Pb$_5$Cd$_2$Se$_2$Te$_5$ in Cm, No. 8, arsenic replacing tellurium (site 4 of 5), 1 out of 15 by r²SCAN+rVV10 => calculated HOMO-LUMO gap 0.000 eV